Computed values

Crystal & Symmetry & System & Functional & Computed smallest direct gap [eV] \\
\hline
AlGaIn3Sb5 & Cm & - & r2SCAN meta-GGA & 0.370 \\
Ba3P2O8 & R-3m & - & HSE06 hybrid DFT & 7.028 \\
AlInMgSe4 & I-4 & (110) plane strained biaxially by +1.5%, remaining dimensions unchanged & MVS & 3.075 \\
Cu2CaSiS3Se & Cm & - & GW (G0W0 from PBEsol) & 2.544 \\